First-principles data

single Cu adatom on monolayer h-BN / r²SCAN+rVV10 / distance to the nearest B atom (at the easiest hop's saddle): 2.27 Å / height above the clean surface's outermost atom (at the easiest hop's saddle): 2.20 Å / Bader charge (at the easiest hop's saddle): 0.03 e / magnitude of its Hirshfeld spin moment (at the easiest hop's saddle): 0.79 μB